DFT results

## ZrHfCSe (space group P6<sub>3</sub>mc)
DFT-PBEsol results
bulk modulus: 169 GPa

## In<sub>4</sub>P<sub>2</sub>AsSb (space group I-4)
DFT-PBEsol results
bulk modulus: 56 GPa